Computed values

At the rev-vdW-DF2 level, an ordered monolayer of the amine C8H19N (R-NH2 → RNH2*, R = octyl) on uncoated ZrN(100) substrate (3.82 × 10¹⁴ molecules/cm², 2 per cell) (remark: not checked against measurements) shows a reaction energy per molecule relative to the uncoated surface and gas-phase molecules (negative = favorable) of -1.56 eV, a monolayer formation energy per unit area from the uncoated surface and the gas (negative if favourable) of -6.0 eV/nm² and a work function Φ of the uncoated substrate of 2.73 eV.
At the harmonic transition-state theory on r2SCAN+rVV10//rev-vdW-DF2 level, the reaction RhCl(PF3)2* → Rh(PF3)2* + Cl* on Rh(111) precovered with 5.1 C2H5 per nm² (1.57 nm² cell) (remark: the same calculation in rev-vdW-DF2 missed its lab check on clean surfaces' barriers; the barrier may be too high, as the path starts above the reactants' lowest state; no saddle was found on the path; the slab's lower magnetic state isn't used; may be too fast, as any rise to the separated fragments isn't counted) shows a log10 of the forward rate constant in s⁻¹ at 200 °C of 10.2, a log10 of the forward rate constant in s⁻¹ at 300 °C of 10.8, a log10 of the forward rate constant in s⁻¹ at 400 °C of 11.2 and a log₁₀ of the reaction probability per gas-surface collision at 300 °C, without blocking by the layer of 0.0.
At the r2SCAN on HSE06 geometries level, Se on O's site in monoclinic ZrO2 (P21/c) (charge -1, spin 1/2, on the O site with 3 Zr at a mean 2.09 Å, about C1 symmetry, nucleus: O with 4 Zr at 2.15 to 2.27 Å, 2.27 Å from the atom with the most spin) shows a C$_Q$(¹⁷O) of -0.80 MHz and a spin-up minus spin-down electron count in the atom's Voronoi cell of 0.022 electrons.
According to DD-r2SCAN, a complex of substitutional Zn on the Al site and a vacancy on the Al sublattice (Zn$_{Al}$–V$_{Al}$) in AlN (minimum-energy configuration at every charge state) (remark: the pair may not be bound; not checked against measurements) has a relaxation volume for q = -2, E$_F$ at the VBM of 8.7 Å^3, a defect relaxation volume in charge state -2 at E$_F$ = E$_{CBM}$ of -5.4 Å^3, a change in formation energy per unit tensile biaxial strain in the (001) plane for charge state -2 with the Fermi level at the valence band maximum of -431 meV/%, a strain sensitivity of the defect formation energy under [100] uniaxial tensile stress, signed minimum over orientations (q = -2, Fermi level at VBM) of -175 meV/% and a formation energy change per unit tensile strain under [100] uniaxial stress, highest value over orientations, q = -2, E$_F$ at the valence band maximum of -143 meV/%.